Calculated properties

| Compound | Space group | System | Functional | Remark | Result | experiment |
|---|---|---|---|---|---|---|
| ordered Hf0.5Ti0.5S2 | Pc, no. 7 | - | DFT (PBE) | doubtful | static k value 28.3 | - |
| Ni2Si | Fm-3m | (110) surface, 5.6 Å film | DFT (PBE) | - | work function 4.71 eV | Ni2Si (Pnma): work function 4.94 eV |
| (010)-oriented PdPtSi2 surface | Pmc21, no. 26 | 6.1 Å thin film | MACE-MPA-0 (machine-learned potential) | - | surface energy γ 1.70 J m⁻² | - |
| willemite-II Si3N4 | I-43d | neutral Si-on-N antisite, 28-atom cell, Si-rich | DFT (PBEsol) | - | E_form 5.77 eV | - |